Calculations on NaBi3O4(IO3)2 (P1) with DFT (PBE) yield a volume of 17.7 Å³/atom.